bare Mo(110) surface, surface Mo atom (bonded to 10 Mo, and to C of the adsorbate; level with the adsorbate-free surface's top heavy atom) beside intact adsorbed CO, at a coverage of 0.89/nm² / r2SCAN on r2SCAN+rVV10 geometries / ground-state Bader charge of Mo 0.32 e / Bader charge on Mo in the core-hole state, including the charge of the hole -0.15 e